{"compound": "alpha-Al2O3", "space_group": "#167", "system": "interstitial Pt (Pt_i), total magnetic moment 0 μB for q = +2 and 1 μB for q = +1", "method": "HSE06 + one-dimensional multiphonon theory", "remark": "other routes probably dominate; such values missed their lab check badly, and real capture can be far faster", "hole capture cross section by direct multiphonon emission at 450 K for the defect in charge state +1 [cm²]": 1.9e-23, "direct multiphonon hole capture coefficient at 300 K for the defect in charge state +1 [cm³/s]": 8.5e-18}